Simulation summary

LaTc4O12 (Im-3m, no. 229)
functional: r2SCAN
calculated band gap: 0.00 eV

Li3BeMnN4 (P-42m, no. 111)
functional: PBE
density: 2.41 g/cm³
energy above competing phases: 153 meV/atom
cohesive energy: 4.15 eV/atom